Q: What does DFT-r2SCAN give for Ir1 Mg1 Rh1 Y1 (F-43m, #216)?
A: The Y-4d N(EF) per eV per Y atom is 0.35, the Rh-4d N(EF) per eV per Rh atom is 0.49 and the Ir-5d N(EF) per eV per Ir atom is 0.45.

Q: What does DFT-r2SCAN give for Ag2 Mg6 Zn1 (P-3m1, #164)?
A: The Ag-4d N(EF) per eV per Ag atom is 0.026 and the Zn-3d N(EF) per eV per Zn atom is 0.003.

Q: What does DFT-r2SCAN give for CaLa7Y4 (P-1)?
A: The Ca-3d N(EF) per eV per Ca atom is 0.32, the La-5d N(EF) per eV per La atom is 0.93, the La-4f N(EF) per eV per La atom is 0.098 and the Y-4d N(EF) per eV per Y atom is 0.94.

Task: estimate the DFT-r2SCAN result for B2 Ru5 Sc2 V1 (P4/mbm, #127).
Answer: Sc-3d N(EF) per eV per Sc atom 0.36, V-3d N(EF) per eV per V atom 0.60, Ru-4d N(EF) per eV per Ru atom 0.75 and B-2p N(EF) per eV per B atom 0.21

Q: What does DFT-r2SCAN give for Ni3 Zn1 (Pmmn, #59)?
A: The Ni-3d N(EF) per eV per Ni atom is 1.09 and the Zn-3d N(EF) per eV per Zn atom is 0.016.

Task: estimate the DFT-r2SCAN result for Co4 Si2 Ti1 (P42/mnm, #136).
Answer: Ti-3d N(EF) per eV per Ti atom 1.14, Co-3d N(EF) per eV per Co atom 0.81 and Si-3p N(EF) per eV per Si atom 0.18

Q: What does DFT-r2SCAN give for Ca1 Mg3 Zn4 (Pmma, #51)?
A: The Ca-3d N(EF) per eV per Ca atom is 0.78 and the Zn-3d N(EF) per eV per Zn atom is 0.006.

Q: What does DFT-r2SCAN give for Mn1 Zn2 (I4/mmm, #139)?
A: The Mn-3d N(EF) per eV per Mn atom is 0.52 and the Zn-3d N(EF) per eV per Zn atom is 0.009.

Task: estimate the DFT-r2SCAN result for Hf2 Sc5 Zr4 (C2/m, #12).
Answer: Sc-3d N(EF) per eV per Sc atom 0.97, Hf-5d N(EF) per eV per Hf atom 1.02 and Zr-4d N(EF) per eV per Zr atom 1.08

Task: estimate the DFT-r2SCAN result for Fe5 Zr1 (P6/mmm, #191).
Answer: Zr-4d N(EF) per eV per Zr atom 0.46 and Fe-3d N(EF) per eV per Fe atom 0.39

Task: estimate the DFT-r2SCAN result for Mg4 Sc1 Y3 (P4/mmm, #123).
Answer: Y-4d N(EF) per eV per Y atom 1.27 and Sc-3d N(EF) per eV per Sc atom 1.46

Q: What does DFT-r2SCAN give for Ca2 Pt2 Si3 (Cmcm, #63)?
A: The Ca-3d N(EF) per eV per Ca atom is 0.22, the Pt-5d N(EF) per eV per Pt atom is 0.20 and the Si-3p N(EF) per eV per Si atom is 0.25.

Task: estimate the DFT-r2SCAN result for O4 Pt2 Y1 (I41/a, #88).
Answer: Y-4d N(EF) per eV per Y atom 0.031, Pt-5d N(EF) per eV per Pt atom 0.58 and O-2p N(EF) per eV per O atom 0.15

Q: What does DFT-r2SCAN give for As2 Bi2 Mn1 Ni7 (I4/mmm, #139)?
A: The Mn-3d N(EF) per eV per Mn atom is 0.27, the Ni-3d N(EF) per eV per Ni atom is 0.50, the Bi-6s N(EF) per eV per Bi atom is 0.056, the Bi-6p N(EF) per eV per Bi atom is 0.41, the As-4s N(EF) per eV per As atom is 0.028 and the As-4p N(EF) per eV per As atom is 0.35.

Task: estimate the DFT-r2SCAN result for Ir4 Pd1 Y5 (P4/mmm, #123).
Answer: Y-4d N(EF) per eV per Y atom 0.25, Ir-5d N(EF) per eV per Ir atom 0.32 and Pd-4d N(EF) per eV per Pd atom 0.14

Task: estimate the DFT-r2SCAN result for Cr4 Rh1 Ru1 (F-43m, #216).
Answer: Cr-3d N(EF) per eV per Cr atom 0.74, Ru-4d N(EF) per eV per Ru atom 0.55 and Rh-4d N(EF) per eV per Rh atom 0.64

Task: estimate the DFT-r2SCAN result for As1 Fe2 Ni8 (C2/m, #12).
Answer: Fe-3d N(EF) per eV per Fe atom 0.57, Ni-3d N(EF) per eV per Ni atom 0.72, As-4s N(EF) per eV per As atom 0.065 and As-4p N(EF) per eV per As atom 0.33

Q: What does DFT-r2SCAN give for As2 Ba1 Fe1 Ni1 (I-4m2, #119)?
A: The Ba-5d N(EF) per eV per Ba atom is 0.33, the Fe-3d N(EF) per eV per Fe atom is 0.75, the Ni-3d N(EF) per eV per Ni atom is 0.88, the As-4s N(EF) per eV per As atom is 0.015 and the As-4p N(EF) per eV per As atom is 0.42.

Q: What does DFT-r2SCAN give for Y2TiRh5B2 (P4/mbm)?
A: The Y-4d N(EF) per eV per Y atom is 0.12, the Ti-3d N(EF) per eV per Ti atom is 0.40, the Rh-4d N(EF) per eV per Rh atom is 0.28 and the B-2p N(EF) per eV per B atom is 0.13.

Q: What does DFT-r2SCAN give for Ba5 In3 Sr1 (P63/mcm, #193)?
A: The Ba-5d N(EF) per eV per Ba atom is 0.81, the Sr-4d N(EF) per eV per Sr atom is 0.56, the In-5s N(EF) per eV per In atom is 0.015 and the In-5p N(EF) per eV per In atom is 1.58.

Task: estimate the DFT-r2SCAN result for Hf2Cu3Au (P4mm).
Answer: Hf-5d N(EF) per eV per Hf atom 0.67, Cu-3d N(EF) per eV per Cu atom 0.064 and Au-5d N(EF) per eV per Au atom 0.061

Task: estimate the r2SCAN+rVV10 result for La3Bi2Sb (Immm).
Answer: La-5d N(EF) per eV per La atom 0.071, La-4f N(EF) per eV per La atom 0.019, Bi-6s N(EF) per eV per Bi atom 0.00, Bi-6p N(EF) per eV per Bi atom 0.067, Sb-5s N(EF) per eV per Sb atom 0.00 and Sb-5p N(EF) per eV per Sb atom 0.054

Q: What does DFT-r2SCAN give for LaCe2Rh2Pd2Si4 (Immm)?
A: The Si-3p N(EF) per eV per Si atom is 0.41.

Q: What does DFT-r2SCAN give for Ca6 P1 Sr2 (Fm-3m, #225)?
A: The Sr-4d N(EF) per eV per Sr atom is 0.82, the Ca-3d N(EF) per eV per Ca atom is 0.41 and the P-3p N(EF) per eV per P atom is 0.13.